1. bare zinc-blende ZnS(110), Cl atom (bonded to 3 Zn of the surface) of reacted SiCl4 (split into Cl3Si (on S and Zn) and Cl (on Zn)), coverage 0.82 per nm²: HSE06 ΔSCF on r2SCAN+rVV10 geometries (remark: not checked against measurements; other products may be lower) Cl 2p3/2 binding energy shift relative to Cl bonded to Si in gas-phase SiCl4 -2.03 eV
2. clean Rh(111), ordered monolayer of the phosphonic acid C10H6F17O3P (R-PO(OH)2 → RPO3H* + ½ H2, R = 1H,1H,2H,2H-perfluorodecyl), 2.3 molecules per nm², 1 per cell: rev-vdW-DF2 (remark: not checked against measurements) monolayer formation energy per molecule from the uncoated substrate and the vapor (negative values favorable) -1.73 eV, monolayer formation energy per unit area from the uncoated surface and the gas (negative if favourable) -4.0 eV/nm², bare-surface work function Φ0 5.46 eV
3. bixbyite In2O3 (Ia-3), Ga on In's site next to Zr on In's site, charge +1, on the In site with 6 O at 2.18 Å and the In site with 6 O at 2.13 to 2.23 Å, atom: Zr with 6 O at 2.07 to 2.20 Å, part of the defect: PBEsol ΔSCF on r2SCAN geometries (remark: such values missed their lab check, which had only other elements) Zr 3d core-level shift with respect to Zr_In in the +1 charge state -0.02 eV
4. fragmentation of adsorbed CH3N(CH3)CH2CHN(CH3)CH3 into CH3N(CH3)CH2CH and N(CH3)2 adspecies on Al-terminated NiAl(100): RPBE//rev-vdW-DF2 forward activation barrier from the adsorbed reactant 0.76 eV
5. initially bare Mo(110), then modified (added Cl: 10.7 per nm²), recoil ejection of Cl from the surface, kick along the outward normal to the Cl atom, which has 1 Cl-Mo bond to the surface and is outermost, 0.84 nm² cell at 0 K: PBEsol on r2SCAN geometries (remark: the same calculation in r2SCAN missed its lab check on differences between elements' cohesive energies) unrelaxed binding energy of Cl (cost of removal as a neutral atom, all atoms fixed) 3.64 eV
6. hydroxylated (001)-oriented monoclinic ZrO2 surface with 7.5 × 10¹⁴ bridging OH/cm², band of the O-H stretch of hydrogen-bonded OH bonded to two Zr (the higher in wavenumber of 2 such; 2 modes per cell) at the reacting site after the step O-H* + SiMe3(NMe2) → O-SiMe3* + HNMe2, 1.1 nm² cell: r2SCAN+rVV10 (remark: the product may have lower forms) mean bond distance of the stretching bonds 0.981 angstrom, Cartesian IFC between the bonded atoms in the bond direction 40.6 eV/Å², HB length (H...O) 1.94 angstrom
7. Si(111):H (1 H per top Si) + 2.6 HF/nm², recoil ejection of Si2HF3 from the surface, kick along the outward normal to the group Si2HF3 as a whole, which has 2 Si-Si bonds to the surface and whose Si lies 2.96 Å below the highest atom, 1.15 nm² cell at 0 K, one trajectory after a recoil of 15.97 eV: r2SCAN molecular dynamics vertical displacement of Si2HF3 at 80.8 fs 3.51 angstrom
8. OH-terminated amorphous InGaZnO4 (6.9 OH nm⁻²), gain peak (mostly the Si-H stretch of SiH2 bonded to two O; the lower in wavenumber of 2 such) in the infrared difference spectrum (after less before, reacting groups only, field normal to the surface, 20 cm-1 line width) of the step O-H* + O-SiH3* → (O)2SiH2* + H2 (earlier: SiH3(NiPr2) binds at O-H and loses NiPr2 as HNiPr2), 1.2 nm² cell: r2SCAN+rVV10 (remark: such values missed their lab check in r2SCAN+rVV10; one small patch, and a learned potential made the glass; the product may have lower forms) ω_harm 2111 cm-1